Calculated properties

Task: estimate the PET-MAD-S 1.6+D3(BJ) (machine-learned potential) result for a sheet of 2H-SnS2 (space group P-3m1) (1 layer).
Answer: cleavage energy 0.29 J/m2

Q: What does PBE+D3(BJ) give for a freestanding sheet of Bi3SbSeTe5 (space group Cm, no. 8) (3 layers thick)?
A: The cleavage energy is 0.43 J/m2.

Task: estimate the LDA result for a freestanding sheet of GaTe (space group R3m, no. 160) (3 layers thick).
Answer: cleavage energy 0.17 J/m2

Task: estimate the PBE+D3(BJ) result for a freestanding sheet of NbSSe (space group P-3m1, no. 164) (1L).
Answer: cleavage energy 0.54 J/m2

Q: What does LDA give for a freestanding sheet of InGaSSe (space group P63mc, no. 186) (2 layers thick)?
A: The cleavage energy is 0.16 J/m2.

Q: What does r2SCAN+D3(BJ) give for a freestanding sheet of ordered Sb2Se0.5Te2.5 (space group C2/m, no. 12) (1L)?
A: The cleavage energy is 0.33 J/m2.

Task: estimate the PBE+D3(BJ) result for a freestanding sheet of TaSe2 (space group P63/mmc, no. 194) (1L).
Answer: cleavage energy 0.55 J/m2

Q: What does MACE-MPA-0+D3(BJ) (machine-learned potential) give for a sheet of PbO (space group Pmn21) (3 layers) (remark: doubtful)?
A: The cleavage energy is 0.55 J/m2.

Task: estimate the PET-MAD-S 1.6+D3(BJ) (machine-learned potential) result for a freestanding sheet of Bi2Te3 (space group R-3m, no. 166) (1L).
Answer: cleavage energy 0.33 J/m2

Task: estimate the SevenNet-0+D3(BJ) (machine-learned potential) result for a sheet of bismuthinite (Bi2S3) (space group Pnma) (1 layer).
Answer: cleavage energy 0.72 J/m2

Q: What does rev-vdW-DF2 give for a freestanding sheet of CoC2N2S2 (space group C2/m, no. 12) (2 layers thick)?
A: The cleavage energy is 0.27 J/m2.

Task: estimate the rev-vdW-DF2 result for a freestanding sheet of In2SbCl (space group P-6m2, no. 187) (2 layers thick).
Answer: cleavage energy 0.06 J/m2

Task: estimate the PBE+D3(BJ) result for a freestanding sheet of ordered WS1.5Te0.5 (space group Pmn21, no. 31) (1L).
Answer: cleavage energy 0.59 J/m2

Q: What does LDA give for a freestanding sheet of 2H-TaS2 (1L)?
A: The cleavage energy is 0.28 J/m2.

Q: What does MACE-MPA-0+D3(BJ) (machine-learned potential) give for a freestanding sheet of BiSb3Se2Te4 (space group Cm, no. 8) (1L)?
A: The cleavage energy is 0.44 J/m2.

Q: What does r2SCAN+D3(BJ) give for a freestanding sheet of SnO (space group Pmn21, no. 31) (2 layers thick)?
A: The cleavage energy is 0.35 J/m2.

Q: What does PBE+D3(BJ) give for a freestanding sheet of ordered W0.5Mo0.5S2 (space group C2/m, no. 12) (2 layers thick)?
A: The cleavage energy is 0.56 J/m2.

Task: estimate the PBE+D3(BJ) result for a sheet of β-GaS (space group P63/mmc) (3 layers).
Answer: cleavage energy 0.29 J/m2

Q: What does PBE+D3(BJ) give for a sheet of BiSbTe3 (space group P2/m) (1 layer) (remark: doubtful)?
A: The cleavage energy is 0.41 J/m2.

Task: estimate the PBE+D3(BJ) result for a freestanding sheet of Bi2InSbTe6 (space group Pm, no. 6) (2 layers thick).
Answer: cleavage energy 0.46 J/m2

Task: estimate the PBE+D3(BJ) result for a sheet of TaWS4 (space group C2/m) (2 layers).
Answer: cleavage energy 0.61 J/m2

Task: estimate the PBE+D3(BJ) result for a freestanding sheet of Pt3Se4Te2 (space group P3m1, no. 156) (1L).
Answer: cleavage energy 0.83 J/m2

Task: estimate the PET-OMat-S+D3(BJ) (machine-learned potential) result for a sheet of MoSSe (space group P3m1) (5 layers).
Answer: cleavage energy 0.55 J/m2

Task: estimate the PBE+D3(BJ) result for a freestanding sheet of 3R-NbSe2 (1L).
Answer: cleavage energy 0.59 J/m2

Task: estimate the rVV10 result for a freestanding sheet of SnPb3O4 (space group I4mm, no. 107) (2 layers thick).
Answer: cleavage energy 0.52 J/m2

Task: estimate the SevenNet-0+D3(BJ) (machine-learned potential) result for a freestanding sheet of ordered In0.5Ga0.5Se (space group P3m1, no. 156) (3 layers thick).
Answer: cleavage energy 0.31 J/m2

Task: estimate the rev-vdW-DF2 result for a freestanding sheet of NbSTe (space group R3m, no. 160) (1L).
Answer: cleavage energy 0.44 J/m2

Q: What does PBE+D3(BJ) give for a freestanding sheet of ZrSSe (space group R3m, no. 160) (2 layers thick)?
A: The cleavage energy is 0.44 J/m2.

Task: estimate the PBE+D3(BJ) result for a freestanding sheet of ordered SnS1.75Se0.25 (space group Cm, no. 8) (2 layers thick).
Answer: cleavage energy 0.34 J/m2

Q: What does PBE+D3(BJ) give for a sheet of PbCdTe2 (space group R3m) (3 layers)?
A: The cleavage energy is 0.35 J/m2.

Task: estimate the PBE+D3(BJ) result for a freestanding sheet of 3R-MoS2 (space group R3m, no. 160) (4 layers thick).
Answer: cleavage energy 0.55 J/m2

Q: What does PET-MAD-S 1.6+D3(BJ) (machine-learned potential) give for a freestanding sheet of LaI3 (space group R-3, no. 148) (1L)?
A: The cleavage energy is 0.17 J/m2.